First-principles data

According to PET-OMat-S+D3(BJ) (machine-learned potential), hafnium replacing tantalum in half-Heusler TaCoSn (1 in 8) has an energy of substitution of -0.76 eV.
According to r²SCAN, YGeS (No. 129) has a mean atomic volume of 20.9 Å³ per atom.
According to GGA-PBEsol, a neutral palladium antisite on the gold site in Pd2AuBi4 (No. 166) (28-atom cell) has a DOS near EF (about ±0.4 eV) of 0.453 states/eV per atom.
At the r²SCAN level, nickel replacing rhodium in Rh2Pd (No. 139) (1 in 18) (remark: doubtful: the cells may be in different spin or electronic states, so their differences needn't come from the stated change) shows a DOS near EF (about ±0.4 eV) of 1.368 states/eV per atom.
At the GGA-PBEsol level, a neutral vacant gallium site (6-fold site) in In3Ga3Se8 (No. 166) (28-atom cell, from the pure elements) shows an energy of formation of 0.07 eV.
According to r²SCAN, Rb5H3Cl2 (C2/m) has a formation energy per atom of -1.03 eV/atom.
At the PBEsol+DMFT level, the (001) face of MnTiF6 (No. 225) (15.8 Å film) shows a largest lasting magnetic moment of any d shell in the paramagnetic regime of 4.908 Bohr magnetons and a largest instantaneous d-shell moment m_inst of 4.917 Bohr magnetons.
According to r²SCAN, the (110) face of TaNbCrFe (No. 99) (4.3 Å film) has an electron work function of 4.47 eV.
At the r²SCAN+D3(BJ) level, BaIrAs2 (No. 63) shows a DOS near EF (about ±0.2 eV) of 0.371 states/eV per atom.
According to HISS, the (100) surface of LaCu2GaGe (P4/nmm) (8.4 Å film) (remark: doubtful: it includes the strain energy of another functional's geometry) has a surface formation energy of 1.41 J m-2.
According to r²SCAN+rVV10, the (100) face of Ni5Zn2As (No. 139) (3.6 Å film) has an electron work function of 4.75 eV.
At the DFT-LDA level, the (100) surface of MgLaGa2Al (I-4m2) (10.8 Å film) (remark: doubtful) shows a DOS near EF (about ±0.2 eV) of 0.393 states/eV per atom.
At the HISS level, the (010) surface of PdCu5Zn6 (Cmmm) (11.4 Å film) shows a calculated bandgap of 0.00 eV.
According to r²SCAN+rVV10, ZnMnAsO (No. 99) has a largest local magnetic moment (spin contribution) of 3.844 Bohr magnetons.
According to GGA-PBEsol, a neutral carbon antisite on the bromine site in Ba2CN2BrI (No. 8) (28-atom cell) (remark: doubtful: it relaxed to a cell whose proportions differ from the given one's by over 8%) has a calculated largest eigenvalue gap in the neighborhood of the Fermi level of 1.911 eV and a calculated energy separation between the highest filled and lowest empty states of 1.911 eV.
According to SG4, Pb5SSe2Te2 (Imm2) (remark: doubtful: it includes the strain energy of another functional's geometry) has a formation energy per atom of -0.41 eV/atom.
According to GGA-PBEsol, the (010) face of CaIrO4 (No. 14) (7.7 Å film) has a DOS near EF (about ±0.2 eV) of 0.518 states/eV per atom, a spin polarization ratio near the Fermi energy of 7.31 % and a largest local magnetic moment (spin contribution) of 0.436 Bohr magnetons.
According to r²SCAN+SOC, CsLaTe2 (No. 160) (remark: doubtful: it includes the strain energy of another functional's geometry) has a formation energy per atom of -1.75 eV/atom.
At the GGA-PBEsol level, the (100) face of Ta8Nb5 (No. 2) (5.2 Å film) shows a surface formation energy of 2.76 J m-2.
According to r²SCAN, ZnCdW2Se8 (No. 3) has a R(589 nm) of 52.40 %, an index of refraction at 589 nm of 2.317, an extinction coefficient k at 589 nm of 2.910, an index of refraction at 193 nm of 1.844 and an extinction coefficient k at 193 nm of 1.460.
According to HSE, the (100) face of LaAg2Zn2 (No. 139) (4.3 Å film) has an electron work function of 3.65 eV.
According to r²SCAN+D3(BJ)-ATM, a neutral P vacancy (site 5 of 5) in InGa6P5As2 (R3m) (42-atom cell, from the pure elements) has an energy of formation of 3.97 eV.
According to MS2, Cu5AuSn2 (Amm2) has a DOS near EF (about ±0.4 eV) of 0.269 states/eV per atom.
According to HISS, iron replacing rhodium in LiRhGa2 (No. 225) (1 in 8) (remark: doubtful) has a net magnetic moment of the simulation cell (spin only) of 2.416 Bohr magnetons.
At the r²SCAN+D4 level, a 2D slab of Sb4Se3Te3 (remark: doubtful) shows an electron affinity χ of 4.56 eV.
According to GGA-PBEsol, nickel replacing iron in FeCo2AlC (No. 10) (1 in 6) has an energy of substitution of 0.03 eV.
According to BEEF-vdW, TaMo3W4B4 (No. 38) (remark: doubtful: it includes the strain energy of another functional's geometry) has an energy of mixing ΔE_mix (reference states: TaWB and MoWB, both in space group P4/mbm) of -3.553 meV atom⁻¹.
According to DFT-LDA, the (100) face of BaCoSi2 (No. 59) (3.9 Å film) has a DOS near EF (about ±0.2 eV) of 0.795 states/eV per atom.
At the r²SCAN level, the (100) surface of NiCu2Al (I4/mmm) (3.5 Å film) shows an average nearest-neighbor distance ⟨dNN⟩ of 2.403 Å, a distance between the top and bottom atomic planes of the slab of 1.764 Å and a shortest nearest-neighbor distance of 2.341 Å.
According to r²SCAN+rVV10, zinc replacing gallium in Ag2GaAlO4 (No. 82) (1 in 4) has a net magnetic moment of the simulation cell (spin only) of 1 Bohr magnetons and a largest local magnetic moment (spin contribution) of 0.095 Bohr magnetons.
At the GGA-PBEsol level, the (010) face of ScBi3S6 (No. 11) (7.7 Å film) shows a calculated bandgap of 1.24 eV.
According to HSE, the (010) face of In3As2Sb (No. 36) (11.4 Å film) has an electron affinity χ of 4.02 eV.